First-principles data

According to PBEsol (partly with r²SCAN force constants) + T-matrix, a strontium-on-carbon substitution (Sr_C) in 3C-SiC (defect charge of +4) (remark: not checked against measurements; the defect's scattering is probably a little low; a charged defect's resonance can depend on the cell's size; from a small supercell, whose images affect the defect strongly; rough, as an atom is too loosely held to be harmonic) has a lowest resonance frequency of phonon scattering from scattering phase shifts, sharp and broad resonances alike of 0.97 THz.